{"formula": "gaseous BH2(CO)", "case": "name: carbonyldihydridoboron", "xc": "B2GP-PLYP-D3(BJ)//ωB97X-D3(BJ)", "remark": "not checked against measurements", "vertical IE [eV]": 8.80, "adiabatic ionisation energy [eV]": 8.51, "electron affinity at the fixed neutral geometry [eV]": 0.92, "adiabatic electron affinity [eV]": 1.07, "anion VDE [eV]": 1.17}
{"formula": "gaseous CFBr2", "case": "name: dibromofluoromethyl radical", "xc": "r²SCAN-D4//ωB97X-D3(BJ)", "remark": "not checked against measurements", "vertical IE [eV]": 8.81, "electron affinity at the fixed neutral geometry [eV]": 0.71, "adiabatic electron affinity [eV]": 2.29, "anion VDE [eV]": 3.30}
{"formula": "gaseous BHMeCl", "case": "name: chloro(methyl)borane", "xc": "CCSD(T)//ωB97X-D3(BJ)", "vertical IE [eV]": 11.19, "adiabatic ionisation energy [eV]": 10.80}
{"formula": "gaseous AsH2(NCO)", "case": "name: (isocyanato)arsine", "xc": "PBE0-D3(BJ)//ωB97X-D3(BJ)", "remark": "not checked against measurements", "vertical IE [eV]": 9.92, "adiabatic ionisation energy [eV]": 9.51, "adiabatic electron affinity [eV]": 0.68, "anion VDE [eV]": 2.60}
{"formula": "gaseous Ge(CF3)", "case": "name: (trifluoromethyl)germanium", "xc": "PBE0-D3(BJ)//ωB97X-D3(BJ)", "remark": "not checked against measurements", "vertical IE [eV]": 8.31, "adiabatic ionization energy (rearranged cation) [eV]": 7.40, "electron affinity at the fixed neutral geometry [eV]": 1.67, "adiabatic electron affinity [eV]": 1.79, "anion VDE [eV]": 1.88}
{"formula": "gaseous SeO", "case": "name: selenium monoxide", "xc": "CCSD(T)//ωB97X-D3(BJ)", "remark": "not checked against measurements", "vertical IE [eV]": 9.86, "adiabatic ionisation energy [eV]": 9.86, "electron affinity at the fixed neutral geometry [eV]": 1.25, "anion VDE [eV]": 1.49}
{"formula": "gaseous [AlMe2Cl]2", "case": "name: chlorodimethylaluminium dimer", "xc": "ωB97M-V//ωB97X-D3(BJ)", "vertical IE [eV]": 9.80, "adiabatic ionisation energy [eV]": 8.89}
{"formula": "gaseous PdH", "case": "name: palladium monohydride", "xc": "B2GP-PLYP-D3(BJ)//ωB97X-D3(BJ)", "remark": "not checked against measurements", "vertical IE [eV]": 8.64, "adiabatic ionisation energy [eV]": 8.61, "electron affinity at the fixed neutral geometry [eV]": 1.31, "adiabatic electron affinity [eV]": 1.32, "anion VDE [eV]": 1.31}
{"formula": "gaseous AlF2Br", "case": "name: bromodifluoroaluminium", "xc": "ωB97M-V//ωB97X-D3(BJ)", "vertical IE [eV]": 11.74, "adiabatic ionisation energy [eV]": 11.22}
{"formula": "gaseous GeMeI", "case": "name: iodo(methyl)germanium", "xc": "ωB97M-V//ωB97X-D3(BJ)", "remark": "not checked against measurements", "vertical IE [eV]": 8.71, "adiabatic ionisation energy [eV]": 8.45, "adiabatic electron affinity [eV]": 1.27}
{"formula": "gaseous HfCpMe2", "case": "name: (cyclopentadienyl)dimethylhafnium", "xc": "ωB97M-V//ωB97X-D3(BJ)", "remark": "not checked against measurements", "vertical IE [eV]": 6.16, "adiabatic ionisation energy [eV]": 5.93, "electron affinity at the fixed neutral geometry [eV]": 0.15, "adiabatic electron affinity [eV]": 0.25, "anion VDE [eV]": 0.30}
{"formula": "gaseous InH2(NH3)", "case": "name: amminedihydridoindium", "xc": "PBE0-D3(BJ)//ωB97X-D3(BJ)", "remark": "not checked against measurements", "vertical IE [eV]": 6.55, "adiabatic ionisation energy [eV]": 5.62, "electron affinity at the fixed neutral geometry [eV]": 0.27, "adiabatic electron affinity (AEA) with the anion as a loose complex of fragments [eV]": 0.98, "vertical electron detachment energy of the weakly bound anionic fragment complex [eV]": 1.82}
{"formula": "gaseous AlH(nPr)", "case": "name: hydrido(propyl)aluminium", "xc": "B2GP-PLYP-D3(BJ)//ωB97X-D3(BJ)", "remark": "not checked against measurements", "vertical IE [eV]": 7.12, "electron affinity at the fixed neutral geometry [eV]": 0.50, "adiabatic electron affinity [eV]": 0.89, "anion VDE [eV]": 1.16}
{"formula": "gaseous N2H", "case": "name: diazenyl radical", "xc": "r²SCAN-D4//ωB97X-D3(BJ)", "remark": "not checked against measurements; the neutral has a lower form", "vertical IE [eV]": 9.58, "adiabatic electron affinity (AEA) with the anion as a loose complex of fragments [eV]": 0.76}
{"formula": "gaseous Rh(NH3)", "case": "name: amminerhodium", "xc": "B2GP-PLYP-D3(BJ)//ωB97X-D3(BJ)", "remark": "not checked against measurements", "vertical IE [eV]": 6.03, "adiabatic ionisation energy [eV]": 6.05}
{"formula": "gaseous MnO2", "case": "name: manganese dioxide", "xc": "CCSD(T)//ωB97X-D3(BJ)", "remark": "spin-contaminated", "vertical IE [eV]": 10.64}
{"formula": "gaseous OsO2Cl", "case": "name: chlorodioxoosmium", "xc": "ωB97M-V//ωB97X-D3(BJ)", "remark": "not checked against measurements", "vertical IE [eV]": 10.21, "adiabatic ionisation energy [eV]": 10.00, "electron affinity at the fixed neutral geometry [eV]": 2.68, "adiabatic electron affinity [eV]": 2.88, "anion VDE [eV]": 3.10}
{"formula": "gaseous SnBrI", "case": "name: bromoiodotin", "xc": "PBE0-D3(BJ)//ωB97X-D3(BJ)", "remark": "not checked against measurements", "vertical IE [eV]": 9.09, "adiabatic ionisation energy [eV]": 8.94, "adiabatic electron affinity [eV]": 1.82}
{"formula": "gaseous C2HF3", "case": "name: trifluoroethylene", "xc": "CCSD(T)//ωB97X-D3(BJ)", "vertical IE [eV]": 10.62, "adiabatic ionisation energy [eV]": 10.07}
{"formula": "gaseous Hf(NMe2)2(OiPr)", "case": "name: bis(dimethylamido)(isopropoxo)hafnium", "xc": "r²SCAN-D4//ωB97X-D3(BJ)", "remark": "not checked against measurements", "vertical IE [eV]": 5.73, "adiabatic ionisation energy [eV]": 5.40, "electron affinity at the fixed neutral geometry [eV]": 0.05, "adiabatic electron affinity [eV]": 0.08, "anion VDE [eV]": 0.28}
{"formula": "gaseous SiF4(NH3)", "case": "name: amminetetrafluorosilicon", "xc": "r²SCAN-D4//ωB97X-D3(BJ)", "remark": "not checked against measurements", "vertical IE [eV]": 12.23, "adiabatic IE to a weakly bound cationic complex of fragments [eV]": 9.94}
{"formula": "gaseous Ti(NEtMe)2", "case": "name: bis(ethylmethylamido)titanium", "xc": "ωB97M-V//ωB97X-D3(BJ)", "remark": "not checked against measurements", "vertical IE [eV]": 5.72, "adiabatic ionization energy (rearranged cation) [eV]": 5.22}
{"formula": "gaseous LaCl2(SMe)", "case": "name: dichloro(methanethiolato)lanthanum", "xc": "ωB97M-V//ωB97X-D3(BJ)", "remark": "not checked against measurements", "vertical IE [eV]": 9.20, "adiabatic ionization energy (rearranged cation) [eV]": 8.31, "electron affinity at the fixed neutral geometry [eV]": 1.08, "adiabatic electron affinity [eV]": 1.20, "anion VDE [eV]": 1.28}
{"formula": "gaseous SbClBr", "case": "name: bromochloroantimony", "xc": "ωB97M-V//ωB97X-D3(BJ)", "remark": "not checked against measurements", "vertical IE [eV]": 8.33, "adiabatic ionisation energy [eV]": 8.24, "electron affinity at the fixed neutral geometry [eV]": 1.72}
{"formula": "gaseous LaBr2", "case": "name: lanthanum dibromide", "xc": "CCSD(T)//ωB97X-D3(BJ)", "vertical IE [eV]": 6.01}
{"formula": "gaseous SF5", "case": "name: sulfur pentafluoride", "xc": "CCSD(T)//ωB97X-D3(BJ)", "remark": "not checked against measurements", "vertical IE [eV]": 11.53, "electron affinity at the fixed neutral geometry [eV]": 2.40, "anion VDE [eV]": 5.31}
{"formula": "gaseous YH3", "case": "name: yttrium trihydride", "xc": "ωB97M-V//ωB97X-D3(BJ)", "remark": "not checked against measurements", "vertical IE [eV]": 9.60, "adiabatic ionization energy (rearranged cation) [eV]": 7.47, "electron affinity at the fixed neutral geometry [eV]": 0.50, "adiabatic electron affinity [eV]": 0.72, "anion VDE [eV]": 0.86}
{"formula": "gaseous CrO2Cl(NH2)", "case": "name: amidochlorodioxochromium", "xc": "B2GP-PLYP-D3(BJ)//ωB97X-D3(BJ)", "remark": "not checked against measurements; the double hybrid and the other functionals disagree; spin-contaminated", "vertical IE [eV]": 13.77, "adiabatic ionisation energy [eV]": 13.37, "adiabatic electron affinity [eV]": 1.06, "anion VDE [eV]": 1.74}
{"formula": "gaseous NbOF2", "case": "name: difluorooxoniobium", "xc": "CCSD(T)//ωB97X-D3(BJ)", "remark": "not checked against measurements", "vertical IE [eV]": 9.12, "adiabatic ionisation energy [eV]": 8.82, "electron affinity at the fixed neutral geometry [eV]": 1.51, "adiabatic electron affinity [eV]": 1.65, "anion VDE [eV]": 1.69}
{"formula": "gaseous SbH2(NH2)", "case": "name: amidodihydridoantimony", "xc": "r²SCAN-D4//ωB97X-D3(BJ)", "remark": "not checked against measurements", "vertical IE [eV]": 9.34, "adiabatic ionisation energy [eV]": 8.39}
{"formula": "gaseous NbH", "case": "name: niobium monohydride", "xc": "CCSD(T)//ωB97X-D3(BJ)", "remark": "not checked against measurements", "vertical IE [eV]": 7.05, "adiabatic ionisation energy [eV]": 7.05, "electron affinity at the fixed neutral geometry [eV]": 0.82}
{"formula": "gaseous PCl3", "case": "name: phosphorus trichloride", "xc": "r²SCAN-D4//ωB97X-D3(BJ)", "remark": "this method's mean absolute error is over its lab check's limit", "vertical IE [eV]": 10.14}